Computed values

InGaSc2O6 in Cm by MACE-MPA-0 (machine-learned potential) → shear modulus (Hill average) 46.46 GPa, Young's modulus (Hill average) 123.5 GPa, highest zone-centre vibration of the computed cell 672.6 cm⁻¹, Poisson's ratio (Hill average) 0.329, longitudinal speed of sound in a polycrystal 6.229 km/s, transverse speed of sound in a polycrystal 3.143 km/s